Simulation summary

| formula | symmetry | theory | result |
|---|---|---|---|
| Zn5In2S8 | I-4m2, no. 119 | r2SCAN meta-GGA | rms atomic displacement of zinc per Cartesian direction at 298 K 0.112 Å; rms atomic displacement of indium per Cartesian direction at 298 K 0.103 Å; rms atomic displacement of sulfur per Cartesian direction at 298 K 0.101 Å |
| Zn2AuGaTe4 | I-42m, no. 121 | r2SCAN+rVV10 | rms atomic displacement of zinc per Cartesian direction at 298 K 0.130 Å; rms atomic displacement of gold per Cartesian direction at 298 K 0.166 Å; rms atomic displacement of gallium per Cartesian direction at 298 K 0.113 Å; rms atomic displacement of tellurium per Cartesian direction at 298 K 0.111 Å |
| Sr2FeO3Cl | P4/nmm, no. 129 | r2SCAN+U | rms atomic displacement of strontium per Cartesian direction at 298 K 0.082 Å; rms atomic displacement of iron per Cartesian direction at 298 K 0.068 Å; rms atomic displacement of oxygen per Cartesian direction at 298 K 0.092 Å; rms atomic displacement of chlorine per Cartesian direction at 298 K 0.100 Å |
| TiVF6 | R-3, no. 148 | r2SCAN+U | rms atomic displacement of titanium per Cartesian direction at 298 K 0.082 Å; rms atomic displacement of vanadium per Cartesian direction at 298 K 0.084 Å; rms atomic displacement of fluorine per Cartesian direction at 298 K 0.124 Å |
| Ba2Ni7F18 | P-1, no. 2 | r2SCAN+U | rms atomic displacement of barium per Cartesian direction at 298 K 0.092 Å; rms atomic displacement of nickel per Cartesian direction at 298 K 0.077 Å; rms atomic displacement of fluorine per Cartesian direction at 298 K 0.099 Å |
| SrGa2P2 | P63/mmc | r2SCAN meta-GGA | rms atomic displacement of strontium per Cartesian direction at 298 K 0.089 Å; rms atomic displacement of gallium per Cartesian direction at 298 K 0.088 Å; rms atomic displacement of phosphorus per Cartesian direction at 298 K 0.082 Å |
| hcp Y | P63/mmc | r2SCAN meta-GGA | rms atomic displacement of yttrium per Cartesian direction at 298 K 0.097 Å |
| ordered InSb0.125As0.875 | F-43m, no. 216 | r2SCAN+rVV10 | rms atomic displacement of indium per Cartesian direction at 298 K 0.117 Å; rms atomic displacement of antimony per Cartesian direction at 298 K 0.112 Å; rms atomic displacement of arsenic per Cartesian direction at 298 K 0.108 Å |
| YP5 | P21/m | r2SCAN meta-GGA | rms atomic displacement of yttrium per Cartesian direction at 298 K 0.080 Å; rms atomic displacement of phosphorus per Cartesian direction at 298 K 0.084 Å |
| Ba2LaAsO6 | Fm-3m, no. 225 | r2SCAN meta-GGA | rms atomic displacement of barium per Cartesian direction at 298 K 0.088 Å; rms atomic displacement of lanthanum per Cartesian direction at 298 K 0.063 Å; rms atomic displacement of arsenic per Cartesian direction at 298 K 0.056 Å; rms atomic displacement of oxygen per Cartesian direction at 298 K 0.098 Å |
| VRh | Cmmm, no. 65 | r2SCAN meta-GGA | rms atomic displacement of vanadium per Cartesian direction at 298 K 0.068 Å; rms atomic displacement of rhodium per Cartesian direction at 298 K 0.061 Å |
| Cu6TaVS8 | P-4m2, no. 115 | r2SCAN meta-GGA | rms atomic displacement of copper per Cartesian direction at 298 K 0.117 Å; rms atomic displacement of tantalum per Cartesian direction at 298 K 0.076 Å; rms atomic displacement of vanadium per Cartesian direction at 298 K 0.077 Å; rms atomic displacement of sulfur per Cartesian direction at 298 K 0.097 Å |
| CaAgP | P-62m | r2SCAN meta-GGA | rms atomic displacement of calcium per Cartesian direction at 298 K 0.088 Å; rms atomic displacement of silver per Cartesian direction at 298 K 0.111 Å; rms atomic displacement of phosphorus per Cartesian direction at 298 K 0.084 Å |
| ReAlGe | I4mm, no. 107 | r2SCAN meta-GGA | rms atomic displacement of rhenium per Cartesian direction at 298 K 0.047 Å; rms atomic displacement of aluminum per Cartesian direction at 298 K 0.063 Å; rms atomic displacement of germanium per Cartesian direction at 298 K 0.058 Å |
| FePd5 | Cmmm, no. 65 | r2SCAN meta-GGA | rms atomic displacement of iron per Cartesian direction at 298 K 0.083 Å; rms atomic displacement of palladium per Cartesian direction at 298 K 0.074 Å |
| Ga2SeS2 | Cc, no. 9 | r2SCAN meta-GGA | rms atomic displacement of gallium per Cartesian direction at 298 K 0.105 Å; rms atomic displacement of selenium per Cartesian direction at 298 K 0.101 Å; rms atomic displacement of sulfur per Cartesian direction at 298 K 0.114 Å |
| Ba2ZnSi2O7 | C2/c | r2SCAN meta-GGA | rms atomic displacement of barium per Cartesian direction at 298 K 0.088 Å; rms atomic displacement of zinc per Cartesian direction at 298 K 0.085 Å; rms atomic displacement of silicon per Cartesian direction at 298 K 0.075 Å; rms atomic displacement of oxygen per Cartesian direction at 298 K 0.097 Å |
| Rb2TlBi | P21/m, no. 11 | r2SCAN+rVV10 | rms atomic displacement of rubidium per Cartesian direction at 298 K 0.188 Å; rms atomic displacement of thallium per Cartesian direction at 298 K 0.182 Å; rms atomic displacement of bismuth per Cartesian direction at 298 K 0.171 Å |
| Cu(IO3)2·2H2O | P21/c | r2SCAN+rVV10 | rms atomic displacement of copper per Cartesian direction at 298 K 0.105 Å; rms atomic displacement of hydrogen per Cartesian direction at 298 K 0.162 Å; rms atomic displacement of iodine per Cartesian direction at 298 K 0.094 Å; rms atomic displacement of oxygen per Cartesian direction at 298 K 0.122 Å |
| RuSiP3O11 | R-3c, no. 167 | r2SCAN meta-GGA | rms atomic displacement of ruthenium per Cartesian direction at 298 K 0.065 Å; rms atomic displacement of silicon per Cartesian direction at 298 K 0.073 Å; rms atomic displacement of phosphorus per Cartesian direction at 298 K 0.073 Å; rms atomic displacement of oxygen per Cartesian direction at 298 K 0.097 Å |
| Li3AuS2 | Ibam, no. 72 | r2SCAN meta-GGA | rms atomic displacement of lithium per Cartesian direction at 298 K 0.140 Å; rms atomic displacement of gold per Cartesian direction at 298 K 0.116 Å; rms atomic displacement of sulfur per Cartesian direction at 298 K 0.107 Å |
| ZnMnGeO4 | Pnma | r2SCAN+U | rms atomic displacement of zinc per Cartesian direction at 298 K 0.091 Å; rms atomic displacement of manganese per Cartesian direction at 298 K 0.082 Å; rms atomic displacement of germanium per Cartesian direction at 298 K 0.071 Å; rms atomic displacement of oxygen per Cartesian direction at 298 K 0.087 Å |
| Zn3MnTe4 | P-43m, no. 215 | r2SCAN+rVV10 | rms atomic displacement of zinc per Cartesian direction at 298 K 0.127 Å; rms atomic displacement of manganese per Cartesian direction at 298 K 0.125 Å; rms atomic displacement of tellurium per Cartesian direction at 298 K 0.110 Å |
| BaZn(CN2)2 | Pbca, no. 61 | r2SCAN meta-GGA | rms atomic displacement of barium per Cartesian direction at 298 K 0.104 Å; rms atomic displacement of zinc per Cartesian direction at 298 K 0.109 Å; rms atomic displacement of carbon per Cartesian direction at 298 K 0.104 Å; rms atomic displacement of nitrogen per Cartesian direction at 298 K 0.120 Å |
| Sr2FeUO6 | P21/c, no. 14 | r2SCAN+U | rms atomic displacement of strontium per Cartesian direction at 298 K 0.090 Å; rms atomic displacement of iron per Cartesian direction at 298 K 0.075 Å; rms atomic displacement of uranium per Cartesian direction at 298 K 0.062 Å; rms atomic displacement of oxygen per Cartesian direction at 298 K 0.097 Å |
| KSrVO4 | P212121, no. 19 | r2SCAN meta-GGA | rms atomic displacement of potassium per Cartesian direction at 298 K 0.117 Å; rms atomic displacement of strontium per Cartesian direction at 298 K 0.089 Å; rms atomic displacement of vanadium per Cartesian direction at 298 K 0.078 Å; rms atomic displacement of oxygen per Cartesian direction at 298 K 0.114 Å |
| MgMn(SeO4)2 | I-4m2, no. 119 | r2SCAN+U | rms atomic displacement of magnesium per Cartesian direction at 298 K 0.110 Å; rms atomic displacement of manganese per Cartesian direction at 298 K 0.091 Å; rms atomic displacement of selenium per Cartesian direction at 298 K 0.080 Å; rms atomic displacement of oxygen per Cartesian direction at 298 K 0.114 Å |
| Sr6YFe(BO3)6 | R-3 | r2SCAN+U | rms atomic displacement of strontium per Cartesian direction at 298 K 0.084 Å; rms atomic displacement of yttrium per Cartesian direction at 298 K 0.073 Å; rms atomic displacement of iron per Cartesian direction at 298 K 0.070 Å; rms atomic displacement of boron per Cartesian direction at 298 K 0.077 Å; rms atomic displacement of oxygen per Cartesian direction at 298 K 0.092 Å |
| Na3As-type Li3P | - | r2SCAN meta-GGA | rms atomic displacement of lithium per Cartesian direction at 298 K 0.141 Å; rms atomic displacement of phosphorus per Cartesian direction at 298 K 0.090 Å |
| ZnGaPS | R3m | r2SCAN meta-GGA | rms atomic displacement of zinc per Cartesian direction at 298 K 0.100 Å; rms atomic displacement of gallium per Cartesian direction at 298 K 0.086 Å; rms atomic displacement of phosphorus per Cartesian direction at 298 K 0.081 Å; rms atomic displacement of sulfur per Cartesian direction at 298 K 0.086 Å |
| olivine NaYGeO4 | - | r2SCAN meta-GGA | rms atomic displacement of sodium per Cartesian direction at 298 K 0.109 Å; rms atomic displacement of yttrium per Cartesian direction at 298 K 0.070 Å; rms atomic displacement of germanium per Cartesian direction at 298 K 0.070 Å; rms atomic displacement of oxygen per Cartesian direction at 298 K 0.089 Å |
| MgMn2V2O8 | Amm2, no. 38 | r2SCAN+U | rms atomic displacement of magnesium per Cartesian direction at 298 K 0.107 Å; rms atomic displacement of manganese per Cartesian direction at 298 K 0.087 Å; rms atomic displacement of vanadium per Cartesian direction at 298 K 0.077 Å; rms atomic displacement of oxygen per Cartesian direction at 298 K 0.100 Å |